DFT results

compound; space group; system; theory; vacuum work function [eV]
B2 rhodium aluminide(110) slab; No. 221; 8.5 Å thick film; r2SCAN; 4.87